IrPtRu₂Ni₄Si₄ (I4mm, #107) / r²SCAN / net magnetic moment μ: 0.24 μ_B/atom